Calculated properties

Q: What does LAK ΔSCF on r2SCAN geometries give for an In atom (with a share of the trapped electrons; neighbours O at 2.06, 2.22, 2.23 and 2.37 Å; nearest metal In at 2.93 Å; 1.95 Å from the defect) at an O vacancy holding one H (charge -1; as H on metal; the missing O was bonded to 3 In; nearest metals In at 1.7 Å, In at 1.9 Å, In at 2.3 Å, Zn at 3.0 Å and In at 3.8 Å) in amorphous In-Zn-O with In:Zn = 5:1 (remark: not checked against measurements; a learned potential made the glass; it may ionize in a larger cell; metals trap two of the electrons, and in HSE06 such forms are almost never as stable as charge +1; without the cell's charged background, about 0.2 eV higher per unit of positive charge)?
A: The core-electron binding energy shift ΔCEBE of In 3d from the In mean in the defect-free film is -0.50 eV.